Computed values

formula & case & theory & remark & log10 k_fwd (k_fwd in s⁻¹, adsorbed reactant) at 400 °C \\
\hline
a-MoO₃ with 4.1 OH/nm² (Mo native oxide model) & reaction O-[C4H12NSi]* + MoCl5 → O-MoCl4* + [C4H12NSi]Cl at a full inhibitor layer of bis(dimethylamino)dimethylsilane (bound by SiMe2(NMe2)2 + H* → SiC4H12N* + C2H7N; 2.0 per nm²), 1.46 nm² cell, gas at 10 Pa & transition-state theory on rev-vdW-DF2//r2SCAN+rVV10 & not checked against measurements; a structure isn't fully relaxed; one patch of a glass that a learned potential made; with estimated vibrations & 6.5 \\